Calculations on rhombohedral Ba₂SSe (R-3m) with r²SCAN yield an atomic volume of 34.9 Å³ per atom.
Calculations on hexagonal CrNi₂ (P6₃/mmc) (fixed CrRh₂ cell) with HSE06 (remark: doubtful; without LO-TO splitting) yield a highest optical phonon frequency at Γ of 247 1/cm.
With r²SCAN, we obtain for Y4AsN3 (Pm-3m) a calculated energy band gap of 0.00 eV.
With PET-OMat-S (machine-learned potential), we obtain for rhombohedral Zr₂AlC (R-3m) (remark: without LO-TO splitting) a highest optical phonon frequency at Γ of 565 1/cm.